DFT results

With r2SCAN with HSE06 band edges, we obtain for an O<sub>N</sub> center in ordered Sc<sub>0.25</sub>Al<sub>0.75</sub>N [Cm] (Wyckoff position 2a at (0.56, 0, 0.25), chemical potentials most favourable to the defect) (remark: further charges may be stable) a formation energy in the 0 charge state with the Fermi level at the valence band maximum of 1.09 eV. Calculations on Cl on O's site in delafossite AgScO2 [R-3m] (in equilibrium with the phases into which the crystal would decompose) with r2SCAN with HSE06 band edges (remark: further charges may be stable) yield a formation energy in the +1 charge state with the Fermi level at the valence band maximum of 1.11 eV. Calculations on an Al<sub>Ti</sub> center in Ruddlesden-Popper Ca<sub>3</sub>Ti<sub>2</sub>O<sub>7</sub> (optimal growth conditions for forming the defect) with r2SCAN with HSE06 band edges yield a formation energy in the 0 charge state with the Fermi level at the valence band maximum of 1.28 eV. Calculations on Sn on Bi's site in LuBiO3 [Pnma] (in the growth that favours it most) with r2SCAN with HSE06 band edges yield a formation energy in the +1 charge state with the Fermi level at the valence band maximum of -0.44 eV. With r2SCAN with HSE06 band edges, we obtain for a Tm<sub>U</sub> center in Tm<sub>6</sub>UO<sub>12</sub> [R-3] (optimal growth conditions for forming the defect) a formation energy in the -2 charge state with the Fermi level at the valence band maximum of 6.89 eV and a formation energy in the -3 charge state with the Fermi level at the valence band maximum of 8.42 eV. Calculations on a Mn<sub>W</sub> center in Lu<sub>2</sub>WO<sub>6</sub> [P2<sub>1</sub>2<sub>1</sub>2<sub>1</sub>] (optimal growth conditions for forming the defect) with r2SCAN with HSE06 band edges yield a formation energy in the +1 charge state with the Fermi level at the valence band maximum of 2.10 eV, a formation energy in the 0 charge state with the Fermi level at the valence band maximum of 3.06 eV, a formation energy in the -1 charge state with the Fermi level at the valence band maximum of 4.60 eV, a formation energy in the -2 charge state with the Fermi level at the valence band maximum of 6.51 eV and a formation energy in the -3 charge state with the Fermi level at the valence band maximum of 11.07 eV. Calculations on interstitial Ga in Bi3Ga5O12 [Ia-3d] (in the growth that favours it most) with r2SCAN with HSE06 band edges (remark: further charges may be stable) yield a formation energy in the +2 charge state with the Fermi level at the valence band maximum of 0.53 eV. With r2SCAN with HSE06 band edges, we obtain for a Va<sub>O</sub> center in Bi<sub>2</sub>S<sub>6</sub>O<sub>21</sub> [P-1] (Wyckoff position 2i (0.23, 0.7, 0.03), at the chemical potential limit that most favours the defect) (remark: further charges may be stable) a formation energy in the +2 charge state with the Fermi level at the valence band maximum of -2.58 eV. With r2SCAN with HSE06 band edges, we obtain for a Se<sub>O</sub> center in bixbyite indium oxide (optimal growth conditions for forming the defect) (remark: further charges may be stable) a formation energy in the +2 charge state with the Fermi level at the valence band maximum of -0.79 eV and a formation energy in the +1 charge state with the Fermi level at the valence band maximum of 1.04 eV. Calculations on a Ba<sub>Y</sub> center in double perovskite Ba<sub>2</sub>YSbO<sub>6</sub> (optimal growth conditions for forming the defect) with r2SCAN with HSE06 band edges (remark: further charges may be stable) yield a formation energy in the -1 charge state with the Fermi level at the valence band maximum of 3.21 eV. With r2SCAN with HSE06 band edges, we obtain for an O<sub>i</sub> center in beta-lithium orthotantalate (optimal growth conditions for forming the defect) a formation energy in the +2 charge state with the Fermi level at the valence band maximum of 0.83 eV. Calculations on a N<sub>i</sub> center in cubic scandium nitride (optimal growth conditions for forming the defect) with r2SCAN with HSE06 band edges yield a formation energy in the 0 charge state with the Fermi level at the valence band maximum of 5.11 eV and a formation energy in the -1 charge state with the Fermi level at the valence band maximum of 5.64 eV. With r2SCAN with HSE06 band edges, we obtain for a Dy<sub>Hf</sub> center in ordered Hf<sub>0.875</sub>Ti<sub>0.125</sub>O<sub>2</sub> [P1] (Wyckoff position 1a at (0.97, 0.99, 0.49), chemical potentials most favourable to the defect) a formation energy in the 0 charge state with the Fermi level at the valence band maximum of 1.88 eV and a formation energy in the -1 charge state with the Fermi level at the valence band maximum of 2.76 eV. With r2SCAN with HSE06 band edges, we obtain for a Sc<sub>Mg</sub> center in SrMgF<sub>4</sub> (strontium magnesium fluoride) [Cmc2<sub>1</sub>] (optimal growth conditions for forming the defect) a formation energy in the 0 charge state with the Fermi level at the valence band maximum of 1.15 eV. With r2SCAN with HSE06 band edges, we obtain for a C<sub>O</sub> center in CaH<sub>2</sub>P<sub>2</sub>O<sub>7</sub> (calcium acid pyrophosphate) [C2/c] (lattice site 4e (0, 0.53, 0.25), growth environment where the defect forms most readily) (remark: further charges may be stable) a formation energy in the +2 charge state with the Fermi level at the valence band maximum of 0.04 eV. With r2SCAN with HSE06 band edges, we obtain for Cl on O's site in BaPd(SO4)2 [C2/m] (site 4i at 0.36 0 0.03, in the growth that favours it most) a formation energy in the +1 charge state with the Fermi level at the valence band maximum of 0.44 eV.